Simulation summary

| compound | symmetry | theory | elastic Debye temperature [K] |
|---|---|---|---|
| Rh5PtNi2 | Cm | PET-OMat-S (machine-learned potential) | 413.1 |